Calculated properties

Calculations on the reaction H* + H* → H2(g) (recombinative desorption) at the two atoms of one dimer (Si-H and Si-H) on otherwise clean Si(001) 2×1 surface with one C atom in the nearest equivalent outermost-layer site not bonded to the site (2.36 nm² cell) with r2SCAN+rVV10 yield a transition-state interatomic distance of the H–H bond made in the reaction of 0.97 angstrom, a TS bond length of the shorter of the two Si–H bonds that are cleaved of 1.67 angstrom, a transition-state interatomic distance of the Si–H bond broken in the reaction, larger of two values of 2.07 angstrom and a lower bound on the TS imaginary frequency of 813 cm-1.

With r2SCAN+rVV10, we obtain for the reaction Si-H* + SiH3Me → Si-SiH2Me* + H2 (SiH3Me = methylsilane) on H/Si0.5Ge0.5(100)-(2×1) (two H per dimer, one on each atom) (1.22 nm² cell) (remark: one random arrangement of the alloy; other bonds change too) a H-H separation at the saddle point (bond formed in the reaction) of 0.82 angstrom, a Si-Si separation at the saddle point (bond formed in the reaction) of 3.71 angstrom, a shorter of the two scissile silicon–hydrogen bond distances at the transition state of 2.02 angstrom, a longer of the two scissile Si–H bond lengths in the TS geometry of 2.27 angstrom and a lower limit of the transition-state imaginary frequency of 373 cm-1.

Calculations on the reaction O-H* + SiH3Cl → O-SiH2Cl* + H2 on methylated a-SiO2 (SiOCH model) with 2.8 Si-CH3 and 1.4 OH per nm² (1.45 nm² cell) with r2SCAN+rVV10 (remark: one patch of a glass that a learned potential made; the slab may have a lower form) yield a H-H separation at the saddle point (bond formed in the reaction) of 1.24 angstrom, a d_TS(Si–O) of the bond formed in the reaction of 1.82 angstrom, a d_TS(O–H) of the bond cleaved in the reaction of 1.09 angstrom, a d_TS(Si–H) of the bond cleaved in the reaction of 1.68 angstrom and a lower limit of the transition-state imaginary frequency of 1011 cm-1.